Simulation summary

IrPt12Rh2 (space group I4/m), under 10 GPa
functional: AM05
spectral reflectance at 589 nm: 78.23 %
refractive index n (λ = 589 nm): 2.087
optical constant k at λ = 589 nm: 5.369
refractive index n (λ = 193 nm): 1.166
optical constant k at λ = 193 nm: 1.363